Q: What does transition-state theory on rev-vdW-DF2//r2SCAN+rVV10 (no better than guessing on published processes) give for the initial uptake of bis(tert-butylimido)bis(dimethylamido)molybdenum after the inhibitor 3-hexyne (100 Pa; a layer with a one-molecule gap in each cell wherever it stays) on bare Mo(110) versus amorphous Si3N4 with 4.3 NH2 and 4.3 NH per nm² (precursor at 10 Pa) (remark: this method missed its lab check on sticking probabilities; first steps on ideal surfaces, not a film's selectivity; one patch of a glass that a learned potential made; the slab has a lower form; this approach missed its lab check on selectivity; uptake on Mo(110) is rough)?
A: The decadic logarithm of the uptake rate ratio r(Mo(110))/r(Si<sub>3</sub>N<sub>4</sub>) at 150 °C is -30.4, the decadic logarithm of the uptake rate ratio r(Mo(110))/r(Si<sub>3</sub>N<sub>4</sub>) at 250 °C is -25.0 and the decadic logarithm of the uptake rate ratio r(Mo(110))/r(Si<sub>3</sub>N<sub>4</sub>) at 350 °C is -21.4.